r2SCAN meta-GGA predicts that cubic zinc monoselenide in No. 216 (tensile loading in the [111] direction, uniaxial stress state) has a separation of the zinc–selenium neighbours most extended by the load at 12.5% applied tensile strain of 2.707 angstrom, a separation of the zinc–selenium neighbours most extended by the load at 13.6% applied tensile strain of 2.754 angstrom, a separation of the zinc–selenium neighbours most extended by the load at 15% applied tensile strain of 2.827 angstrom and a separation of the zinc–selenium neighbours most extended by the load at 17.5% applied tensile strain of 2.984 angstrom.